Computed values

PBEsol predicts that the (110) surface plane of GaNiCoTi [F-43m] (slab thickness = 4.1 Å) has an average nearest-neighbor distance of 2.312 Å, a film thickness measured between the outermost atomic centers of 2.245 Å and a separation of the closest pair of atoms of 2.231 Å.
r2SCAN predicts that the (11-20) surface plane of CuAuV4C2 [P-6m2] (slab thickness = 5.8 Å) has an average nearest-neighbor distance of 2.110 Å, a film thickness measured between the outermost atomic centers of 4.484 Å and a separation of the closest pair of atoms of 1.917 Å.
r2SCAN gives the (110) surface plane of Ni3AsS [Pmc2_1] (slab thickness = 9.5 Å) an average nearest-neighbor distance of 2.183 Å, a film thickness measured between the outermost atomic centers of 7.804 Å and a separation of the closest pair of atoms of 2.100 Å.
r2SCAN predicts that the (101) surface plane of MoNb4Ge3 [I4/mcm] (slab thickness = 4.5 Å) has an average nearest-neighbor distance of 2.603 Å, a film thickness measured between the outermost atomic centers of 3.387 Å and a separation of the closest pair of atoms of 2.449 Å.
HSE06 gives the (11-20) surface of MgHgS2 [R-3m] (7.9 Å film) an average nearest-neighbor distance of 2.362 Å, a film thickness measured between the outermost atomic centers of 7.057 Å and a separation of the closest pair of atoms of 2.327 Å.
PBEsol gives the (11-20) surface plane of InAu2SbBi2 [R3m] (slab thickness = 4.7 Å) an average nearest-neighbor distance of 2.780 Å, a film thickness measured between the outermost atomic centers of 3.088 Å and a separation of the closest pair of atoms of 2.692 Å.
PBEsol predicts that a (11-20) film of Ti2SnN (about 8 Å thick (on the ordered crystal's own axes), with Si for the outermost Sn) has an average nearest-neighbor distance of 2.187 Å, a distance between the outermost atomic planes of 5.848 Å and a distance from a substituted site to the nearest host atom in the film of 2.737 Å.
r2SCAN predicts that the (100) surface plane of Cu2YbSi2 [I4/mmm] (slab thickness = 5.9 Å) has an average nearest-neighbor distance of 2.458 Å, a film thickness measured between the outermost atomic centers of 4.293 Å and a separation of the closest pair of atoms of 2.308 Å.
HSE06 gives the (010) surface plane of strontium orthosilicate [Fddd] (slab thickness = 7.6 Å) an average nearest-neighbor distance of 1.853 Å, a film thickness measured between the outermost atomic centers of 6.922 Å and a separation of the closest pair of atoms of 1.623 Å.
r2SCAN gives the (0001) surface plane of Zn3Mg4 [P6_3/m] (slab thickness = 4.6 Å) an average nearest-neighbor distance of 2.794 Å, a film thickness measured between the outermost atomic centers of 2.598 Å and a separation of the closest pair of atoms of 2.737 Å.
HSE06 gives the (010) surface plane of OI-hafnia (slab thickness = 10.0 Å) an average nearest-neighbor distance of 2.051 Å, a film thickness measured between the outermost atomic centers of 9.201 Å and a separation of the closest pair of atoms of 1.967 Å.
r2SCAN predicts that the (100) surface plane of CrCuSrAs2 [I-4m2] (slab thickness = 6.0 Å) has an average nearest-neighbor distance of 2.551 Å, a film thickness measured between the outermost atomic centers of 4.189 Å and a separation of the closest pair of atoms of 2.310 Å.
r²SCAN+D3(BJ) predicts that an isolated sheet of MoTaSe4 [Cm] (1L) has an average nearest-neighbor distance of 2.547 Å, a distance between the outermost atomic planes of 3.406 Å, a unit-cell edge length a of 3.384 Å and a b of 11.70 Å.
r2SCAN gives the (010) surface of La2InGe [Amm2] (13.9 Å film) an average nearest-neighbor distance of 2.992 Å, a film thickness measured between the outermost atomic centers of 11.84 Å and a separation of the closest pair of atoms of 2.756 Å.
r2SCAN gives the (110) surface plane of lithium metasilicate [Cmc2_1] (slab thickness = 4.7 Å) an average nearest-neighbor distance of 1.684 Å, a film thickness measured between the outermost atomic centers of 4.738 Å and a separation of the closest pair of atoms of 1.573 Å.
r2SCAN predicts that the (10-10) surface plane of LaBaTe2 [R-3m] (slab thickness = 4.0 Å) has an average nearest-neighbor distance of 3.173 Å, a film thickness measured between the outermost atomic centers of 3.613 Å and a separation of the closest pair of atoms of 2.986 Å.
PBEsol predicts that the (11-20) surface of Cr4ZnC2P [P-6m2] (5.7 Å film) has an average nearest-neighbor distance of 2.023 Å, a film thickness measured between the outermost atomic centers of 5.003 Å and a separation of the closest pair of atoms of 1.859 Å.
HSE06 predicts that the (100) surface of In2Al3Sb5 [I-4m2] (4.5 Å film) has an average nearest-neighbor distance of 2.659 Å, a film thickness measured between the outermost atomic centers of 3.446 Å and a separation of the closest pair of atoms of 2.608 Å.
r2SCAN predicts that the (001) surface plane of In2IrSr [Cmcm] (slab thickness = 8.0 Å) has an average nearest-neighbor distance of 2.802 Å, a film thickness measured between the outermost atomic centers of 6.946 Å and a separation of the closest pair of atoms of 2.692 Å.
r2SCAN predicts that the (100) surface plane of Ga2Ni3Ba [P-1] (slab thickness = 8.2 Å) has an average nearest-neighbor distance of 2.485 Å, a film thickness measured between the outermost atomic centers of 7.250 Å and a separation of the closest pair of atoms of 2.314 Å.
r2SCAN gives the (110) surface plane of cesium hexachlororuthenate [Fm-3m] (slab thickness = 10.7 Å) an average nearest-neighbor distance of 2.613 Å, a film thickness measured between the outermost atomic centers of 10.52 Å and a separation of the closest pair of atoms of 2.314 Å.
PBEsol predicts that a (10-10)-cut slab of SnIn2Rh2 (roughly 8 angstroms thick, using the ordered phase's crystallographic axes, outermost indium atoms replaced by gallium) has an average nearest-neighbor distance of 2.517 Å, a distance between the outermost atomic planes of 5.940 Å and a distance from a substituted site to the nearest host atom in the film of 2.425 Å.
PBEsol gives the (10-11) surface of LaMn6Sn4Ge2 [P6/mmm] (8.1 Å film) an average nearest-neighbor distance of 2.613 Å, a film thickness measured between the outermost atomic centers of 6.920 Å and a separation of the closest pair of atoms of 2.445 Å.
HSE06 predicts that the (010) surface plane of ordered Cd0.25Zn0.75Se0.5Te0.5 [Cm] (slab thickness = 6.3 Å) has an average nearest-neighbor distance of 2.491 Å, a film thickness measured between the outermost atomic centers of 4.750 Å and a separation of the closest pair of atoms of 2.385 Å.